optB88-vdW//rev-vdW-DF2 gives adsorbed (CH3)2NNH2 on Pt(111) (remark: the same calculation in rev-vdW-DF2 missed its lab check) a ΔE_ads (negative for stable adsorption) of -1.76 eV and a formation energy taking CH4(g), NH3(g) and H2(g) as reference states of 1.61 eV.
rev-vdW-DF2//r2SCAN+rVV10 predicts that MeOH adsorbed on fluorinated bixbyite Y2O3(111), with 9.3 F per nm² (coverage 0.52 per nm², intact) (remark: not checked against measurements; one of several forms of this termination) has a binding energy to the surface (negative if bound) of -0.85 eV.